pristine Ir(111), surface Ir atom (bonded to 9 Ir, and to O of the adsorbate; level with the adsorbate-free surface's top heavy atom) beside intact adsorbed COS, coverage 0.98 per nm² by r2SCAN ΔSCF on r2SCAN+rVV10 geometries (remark: its lab check passed, but had no case like this; at best metastable, as a reacted form is lower) -> core-level Ir 4f7/2 binding energy (from the Fermi level, calibrated to one measured line) 60.58 eV, core-level Ir 4f7/2 binding-energy shift (relative to the substrate's own line) -0.23 eV, initial-state part of the Ir 4f7/2 shift (relative to the substrate's own line) -0.22 eV, final-state (screening) part of the Ir 4f7/2 shift (relative to the substrate's own line) -0.01 eV